First-principles data

compound & symmetry & functional & E$_{form}$ [eV/atom] & measured \\
\hline
LiGdO$_2$ & P2$_1$/c & PBE & -2.84 & - \\
wurtzite-stannite Cu$_2$MnSiSe$_4$ & - & r2SCAN & -0.51 & - \\
W3Mo2Te6Cl6 & Cm & r²SCAN+rVV10 & -0.63 & - \\
TlBiO2 & R-3m & r²SCAN+rVV10 & -0.96 & - \\
Mn5Fe2Se8 & P-42m & r2SCAN & -0.72 & - \\
V2W3Si3C & P63/mcm & PBE & -0.30 & - \\
KPS$_3$ & Immm & r2SCAN & -0.80 & - \\
Ta$_7$WBTe & Cmcm & r²SCAN+rVV10 & -0.25 & - \\
B2 MnO & - & r²SCAN+U & -1.47 & MnO (Fm-3m): formation enthalpy -384.9 kJ/mol (298 K, nonstoichiometric compound) \\
CoPO4·H2O & P-1 & r²SCAN+U & -1.67 & - \\
SrInGeH & P3m1 & r²SCANh & -0.51 & - \\
Lu$_2$HfO$_4$Br$_2$ & I4/mmm & PBE & -2.99 & - \\
Gd$_2$Ru$_3$Os$_2$Ga$_9$ & I4/mmm & r2SCAN & -0.47 & - \\
Sc$_2$Co$_3$Si & R$\bar{3}$m & r2SCAN & -0.49 & - \\
Cs$_3$Mo$_2$Br$_9$ & R3m & r2SCAN & -1.39 & - \\
PbZrF$_6$ & Cmcm & PBE & -3.23 & - \\